Calculations on InGaO3 II(10-10) surface (11.4 Å thick layer) with DFT-LDA yield an electron affinity of 5.13 eV.
Calculations on a neutral sulfur vacancy (site 2 of 2) in a sheet of Hf3S4Se2 (27-atom simulation cell) with DFT (PBEsol) yield a height between the outermost atoms of 3.421 Å, a mean outward shift of the defect site's first shell of neighbours of 0.317 Å and a largest shift of a host atom of 0.329 Å.
Calculations on the (010) surface of AgPS3 [C2/m] (10.1 Å film) with PET-MAD-S 1.6 (machine-learned potential) yield a surface energy of 0.22 J/m2.
Calculations on a fluorine-on-oxygen substitution (2-fold site) in tetragonal BiSi2NbO8 [I-4m2] (1 of 24 replaced) with DFT (PBEsol) yield a calculated widest gap near the Fermi level of 1.112 eV and a calculated gap between filled and empty levels of 0.000 eV.
With DFT (PBE), we obtain for the (010) surface of Ta5NbC6 [C2/m] (4.8 Å film) a density of states within about 0.2 eV of the Fermi level of 0.668 states/eV per atom.
With MACE-MPA-0 (machine-learned potential), we obtain for triclinic YScTa2O8 [P1] a volume of 11.8 Å³/atom.
Calculations on orthorhombic YScAl2N4 [Cmmm] with HSE03 yield a calculated band gap of 1.67 eV.
With DFT (PBE), we obtain for Nb2WO8 [Cmmm] a calculated band gap of 1.12 eV.